DFT results

| crystal | symmetry | method | result |
|---|---|---|---|
| Au5Pd2V | Pbam | r²SCAN | absolute value of the nuclear quadrupole coupling constant of palladium 37.5 MHz; highest Pd NQR frequency 11.2 MHz |
| barite-type anhydrous calcium sulfate | Pnma | r²SCAN | absolute value of the nuclear quadrupole coupling constant of sulfur 0.645 MHz; highest S NQR frequency 0.326 MHz |
| ordered Mg0.5Zn0.5Pd | P4/mmm | r²SCAN | absolute value of the nuclear quadrupole coupling constant of palladium 81.5 MHz; highest Pd NQR frequency 22.3 MHz; V_zz(Zn) -1.34 ×10²¹ V/m²; Zn quadrupolar asymmetry parameter η_Q 0.00; absolute value of the nuclear quadrupole coupling constant of zinc 3.96 MHz; highest Zn NQR frequency 1.19 MHz |
| In3Zn4Sr2Ge | P-4m2 | r²SCAN | absolute value of the nuclear quadrupole coupling constant of germanium 41.2 MHz; highest Ge NQR frequency 6.87 MHz |